First-principles data

With r2SCAN+rVV10, we obtain for HfCl4 adsorbed on bare W(110) (coverage 0.88 per nm², intact) (remark: this method missed its lab check) an E_ads (negative for stable adsorption) of -3.09 eV. With rev-vdW-DF2//r2SCAN+rVV10, we obtain for SiMe3(NMe2) adsorbed on fluorinated monoclinic ZrO2(-111), with 18.0 F per nm² (adsorbed without dissociation, 0.75/nm²) (remark: not checked against measurements; the surface is metastable, as it has a lower form; a bond of the surface opens) an E_ads (negative for stable adsorption) of -0.59 eV. With optB88-vdW//rev-vdW-DF2, we obtain for CH3CH(CH3)CH3 on β-Mo2N(001) with both Mo and N atoms in the terminating layer (remark: the same calculation in rev-vdW-DF2 missed its lab check) an adsorption energy (negative values indicate binding) of -0.63 eV and an E_f (vs. CH4(g), H2(g)) of 1.27 eV. With HSE06-D3//r2SCAN+rVV10, we obtain for InCl3 on the hydroxylated (0001) face of alpha-phase Al2O3 bearing 15.3 bridging OH nm⁻² (adsorbed without dissociation, 0.73/nm²) (remark: not checked against measurements; counts from the monomer, though the vapour can be largely dimers) an E_ads (negative for stable adsorption) of -2.62 eV. Calculations on adsorbed CH3 on TMS-capped α-cristobalite SiO2(101), 2.4 O-TMS/nm² and 2.4 OH/nm² (adsorbed without dissociation, 0.61/nm²) with HSE06-D3//r2SCAN+rVV10 (remark: not checked against measurements; distant slab atoms move, so it may depend on the cell's size; one of several forms of this termination; at best metastable, as a reacted form is lower in r2SCAN+rVV10) yield an E_ads (negative for stable adsorption) of -0.24 eV. Calculations on W(CO)6 adsorbate on a bare germanium (100) substrate, p(2×2) buckled-dimer surface (adsorbed without dissociation, 0.78/nm²) with RPBE-D3//r2SCAN+rVV10 (remark: the same calculation in r2SCAN+rVV10 missed its lab check; at best metastable, as a reacted form is lower in r2SCAN+rVV10) yield an E_ads (negative for stable adsorption) of -0.48 eV. Calculations on SiMe4 adsorbed on fluorinated monoclinic HfO2(001), with 7.6 bridging F per nm² (adsorbed without dissociation, 0.95/nm²) with HSE06-D3//r2SCAN+rVV10 (remark: not checked against measurements; one of several forms of this termination; the surface is metastable, as it has a lower form) yield an E_ads (negative for stable adsorption) of -0.71 eV. With RPBE//rev-vdW-DF2, we obtain for Cl-precovered Ru(0001) (6.9 Cl per nm²) with adsorbed H2 (lateral cell area: 1.02 nm²) (remark: the same calculation in rev-vdW-DF2 missed its lab check on clean surfaces) an adsorption energy (negative values indicate binding) of 0.02 eV.